Computed values

Calculations on AuInS2 (space group R-3m) with LDA (remark: without LO-TO splitting) yield a maximum zone-center phonon frequency (no LO-TO splitting) of 432 cm⁻¹.
With HSE12, we obtain for Cu2As (space group Fm-3m) (in the unit cell of Rh2As) (remark: without LO-TO splitting) a maximum zone-center phonon frequency (no LO-TO splitting) of 212 cm⁻¹.
Calculations on Al2InP3 (space group P6322) (-3.6% biaxial strain in the (10-10) plane, other dimensions held) with r²SCAN (remark: without LO-TO splitting) yield a maximum zone-center phonon frequency (no LO-TO splitting) of 407 cm⁻¹.
With PBEsol, we obtain for L12 PdCu3 (3 GPa) (remark: without LO-TO splitting) a maximum zone-center phonon frequency (no LO-TO splitting) of 259 cm⁻¹.
Calculations on LiZrPtGa (space group F-43m) with PET-MAD-S 1.6 (machine-learned potential) (remark: without LO-TO splitting) yield a maximum zone-center phonon frequency (no LO-TO splitting) of 352 cm⁻¹.
With PBEsol, we obtain for Sn5Ge2Si3 (space group Imm2) (remark: without LO-TO splitting) a maximum zone-center phonon frequency (no LO-TO splitting) of 395 cm⁻¹.
With LDA, we obtain for RuAgZn2 (space group P4/mmm) (on the lattice of RuCuZn2) (remark: without LO-TO splitting) a maximum zone-center phonon frequency (no LO-TO splitting) of 315 cm⁻¹.
With PBEsol, we obtain for Rb2PdH6 (space group Fm-3m) (ε_[110] = +1.6%, uniaxial) (remark: without LO-TO splitting) a maximum zone-center phonon frequency (no LO-TO splitting) of 1949 cm⁻¹.
With PET-OMat-S (machine-learned potential), we obtain for Be3CdZn2S6 (space group P3m1) (remark: without LO-TO splitting) a maximum zone-center phonon frequency (no LO-TO splitting) of 613 cm⁻¹.
With rVV10, we obtain for Pt5Se6Te4 (space group P3m1) (ε_[11-20] = +0.75%, uniaxial) (remark: without LO-TO splitting) a maximum zone-center phonon frequency (no LO-TO splitting) of 188 cm⁻¹.
With MACE-MPA-0+D3(BJ) (machine-learned potential), we obtain for Hf2N2Te (space group Immm) (remark: without LO-TO splitting) a maximum zone-center phonon frequency (no LO-TO splitting) of 581 cm⁻¹.
Calculations on NaGaO2 (space group R-3m) (under biaxial strain of +3% in the (0001) plane, other dimensions fixed) with HSE06 (remark: without LO-TO splitting) yield a maximum zone-center phonon frequency (no LO-TO splitting) of 552 cm⁻¹.